With r2SCAN, we obtain for Ta-doped Σ9 (114)[1-10] symmetric tilt grain boundary in bcc Mo (one solute atom per 0.84 nm²) (remark: this method missed its lab check) an energy change on moving the solute from a substitutional site in bulk Mo to the most stable segregation site of -0.40 eV.